Formula	Case	Method	Remark	Quadrupole coupling constant e²qQ/h of ⁷⁵As [MHz]
zinc blende gallium(III) arsenide	Cr(Ga), charge 0, spin 3/2, about C3v symmetry, nucleus: As with 4 Ga at 2.45 Å, 6.25 Å from the atom with the most spin, mean of 3 alike	DD-PBE0 on HSE06 geometries	rough, as it's sensitive to the k-mesh	5.26